DFT results

Co3Ni3P4 in Pmm2, neutral P-on-Co antisite (site 2 of 2), 30-atom cell, from the pure elements | PBEsol (remark: doubtful: it includes the strain energy of another functional's geometry) | formation energy 2.46 eV
TiSiC$_2$ in P3m1, neutral carbon on the silicon site (CSi), 36-atom supercell, referenced to the pure elements | PBEsol | formation energy 4.55 eV